DFT results

Within HSE06, the (001) KGeTe3 surface (space group P-1, No. 2) (film thickness 6.5 Å) is found to have an E_surf of 0.26 J m⁻².
The (001) surface of Pt2Ni intermetallic (space group I4/mmm, No. 139) (film thickness 5.5 Å) was studied in PBEsol, where its E_surf equals 2.03 J m⁻².
Within SevenNet-l3i5 (machine-learned potential), the (110) surface of ZrRhZnIn intermetallic (space group F-43m, No. 216) (film thickness 4.6 Å) is found to have an E_surf of 0.83 J m⁻².
the (11-20) In2Ga3AsSb4 surface (space group R3m, No. 160) (film thickness 8.8 Å) was studied in r2SCAN, where its E_surf equals 0.49 J m⁻².
Within MACE-MPA-0 (machine-learned potential), the (100) surface of lead cadmium telluride Pb4CdTe5 (space group C2/m, No. 12) (film thickness 11.6 Å) is found to have an E_surf of 0.27 J m⁻².
The (110) surface of LuAu4 (space group I4/m) (14.1 Å film) was studied in LDA (remark: doubtful: it includes the strain energy of another functional's geometry), where its E_surf equals 1.57 J m⁻².
Within BLYP, the (100) surface of Hf2Ga2Al intermetallic (space group Fdd2, No. 43) (film thickness 4.7 Å) (remark: doubtful: it includes the strain energy of another functional's geometry) is found to have an E_surf of 1.11 J m⁻².
The (010) surface of calcium gold germanide Ca2AuGe2 (space group C2/m, No. 12) (film thickness 8.9 Å) was studied in optB88-vdW (remark: doubtful: it includes the strain energy of another functional's geometry), where its E_surf equals 1.13 J m⁻².
The (101) surface of Y4ScCu5 intermetallic (space group P4/mmm, No. 123) (film thickness 13.3 Å) was studied in HSE06 (remark: doubtful: it includes the strain energy of another functional's geometry), where its E_surf equals 1.42 J m⁻².
Within HSE06, the (100) surface of Sc4FeRh3 intermetallic (space group I4/mmm, No. 139) (film thickness 4.5 Å) (remark: doubtful: it includes the strain energy of another functional's geometry) is found to have an E_surf of 1.47 J m⁻².
The (311) surface of PtIn2 intermetallic (space group Fm-3m, No. 225) (film thickness 3.8 Å) was studied in HSE12 (remark: doubtful: it includes the strain energy of another functional's geometry), where its E_surf equals 1.13 J m⁻².
Within PBEsol, the (110) surface of La5Ag3 intermetallic (space group P4/mmm, No. 123) (film thickness 5.3 Å) is found to have an E_surf of 0.85 J m⁻².
Within r2SCAN, the (110) surface of TiNb2Ru3 intermetallic (space group P4/mmm, No. 123) (film thickness 4.3 Å) is found to have an E_surf of 2.28 J m⁻².
The (10-10) surface of indium gallium oxide InGaO2 (space group R-3m, No. 166) (film thickness 3.5 Å) was studied in HISS, where its E_surf equals 1.24 J m⁻².
the (100) InGa4P4Sb surface (space group Imm2, No. 44) (film thickness 7.9 Å) was studied in WC (remark: doubtful: it includes the strain energy of another functional's geometry), where its E_surf equals 0.70 J m⁻².
Within PBEsol, the (11-20) surface of beryllium zinc telluride BeZnTe2 (space group P3m1, No. 156) (film thickness 4.1 Å) is found to have an E_surf of 0.29 J m⁻².
Within PET-OMat-S (machine-learned potential), the (10-10) surface of Ca2Mg3Ir intermetallic (space group P63/mmc, No. 194) (film thickness 15.3 Å) is found to have an E_surf of 0.56 J m⁻².
Within SCAN+rVV10, the (110) rutile molybdenum(IV) oxide surface (space group P42/mnm, No. 136) (film thickness 10.4 Å) (remark: doubtful: it includes the strain energy of another functional's geometry) is found to have an E_surf of 1.91 J m⁻².
Within HSE06, the (010) surface of Ti3MoPt intermetallic (space group Cmcm, No. 63) (film thickness 7.9 Å) (remark: doubtful: it includes the strain energy of another functional's geometry) is found to have an E_surf of 2.32 J m⁻².
The (100) surface of NbPd4 intermetallic (space group I4/m, No. 87) (film thickness 15.6 Å) was studied in vdW-DF3-opt2 (remark: doubtful: it includes the strain energy of another functional's geometry), where its E_surf equals 2.30 J m⁻².
The (110) surface of Ba4SrAu intermetallic (space group P21/m, No. 11) (film thickness 10.6 Å) was studied in LDA (remark: doubtful: it includes the strain energy of another functional's geometry), where its E_surf equals 0.61 J m⁻².
The (010) surface of ruthenium bismuth antimonide RuBiSb (space group P21/c, No. 14) (film thickness 6.8 Å) was studied in r2SCAN, where its E_surf equals 0.98 J m⁻².
Within HSE06, the (11-20) surface of Mg2YPd4Al intermetallic (space group R-3m, No. 166) (film thickness 4.5 Å) (remark: doubtful: it includes the strain energy of another functional's geometry) is found to have an E_surf of 1.11 J m⁻².
The (10-10) surface of CoPt2Ni intermetallic (space group R-3m, No. 166) (film thickness 7.7 Å) was studied in r2SCAN, where its E_surf equals 2.05 J m⁻².
The (100) surface of titanium iridium germanide Ti2IrGe2 (space group P4/mnc, No. 128) (film thickness 9.6 Å) was studied in SOGGA (remark: doubtful: it includes the strain energy of another functional's geometry), where its E_surf equals 1.87 J m⁻².
Within PBEsol, the (010) surface of vanadium ruthenium oxide VRuO3 (space group P-1, No. 2) (film thickness 4.2 Å) is found to have an E_surf of 1.02 J m⁻².
The (10-11) surface of tantalum carbide Ta3C2 (space group R-3c, No. 167) (film thickness 6.7 Å) was studied in PBEsol, where its E_surf equals 3.68 J m⁻².
Within rMS-RPBEl, the (11-20) surface of scandium indium gallium nitride ScIn3GaN5 (space group R3m, No. 160) (film thickness 6.9 Å) (remark: doubtful: it includes the strain energy of another functional's geometry) is found to have an E_surf of 1.22 J m⁻².
The (100) surface of HfCoGe (space group Pnma) (9.6 Å film) was studied in PBEsol, where its E_surf equals 2.41 J m⁻².
The (110) surface of HfIrSn intermetallic (space group F-43m, No. 216) (film thickness 4.5 Å) was studied in optB88-vdW (remark: doubtful: it includes the strain energy of another functional's geometry), where its E_surf equals 1.69 J m⁻².
the (100) PbSn2S2Se surface (space group Cmc21, No. 36) (film thickness 11.3 Å) was studied in HSE06 (remark: doubtful: it includes the strain energy of another functional's geometry), where its E_surf equals 0.05 J m⁻².
Within PBEsol, the (010) surface of BaTa2O6 (space group C2/m) (7.8 Å film) is found to have an E_surf of 0.75 J m⁻².